Simulation summary

With PBE0-D3(BJ), we obtain for gaseous La(SH)3 an interatomic distance between the central lanthanum atom and the sulfur atom of the ligand of 2.685 Å, a q(La) of the central atom, IAO of 1.06 e and a Bader charge of the central La atom of 1.95 e.